Calculated properties

[MACE-MPA-0 (machine-learned potential)] In5N2P3 (R3m): heat of formation = 0.0 eV per atom
[LDA] (112̄0)-oriented ScAlO₃ surface (R3c), 7.6 Å thick film: theoretical smallest valence-to-conduction band gap at the same k-point = 3.617 eV
[r2SCAN] (100)-oriented PaSb₂ surface (P4/nmm), 6.4 Å thick film: specific surface energy = 1.1 J/m2
[B3LYP] Ge3Si3N8 (P-6): theoretical largest energy gap near the Fermi level = 5.212 eV, theoretical occupied-unoccupied gap = 5.212 eV
[r2SCAN] (112̄0)-oriented KInS₂ surface (R3̄m), 3.9 Å thick film: specific surface energy = 0.2 J/m2
[PBE] Ga₃Al₃P₅As (Pmm2), point defect Si_P (site 1 of 3), substitution level 1/10: a-axis length = 3.943 Å, b-axis length = 11.84 Å, lattice parameter c = 5.527 Å, average distance from the impurity site to the 4 nearest atoms = 2.421 Å, ΔV/V (per-atom volumes) = 0.980 %
[r2SCAN] In₂Al₂AsSb₃ (R3m): DOS within ~0.4 eV of EF = 0.026 states/eV per atom
[r2SCAN] PtNiCuAl₃ (P4mm), neutral point defect Al_Cu, 24-atom supercell: maximum host-atom displacement Δr_max = 0.227 Å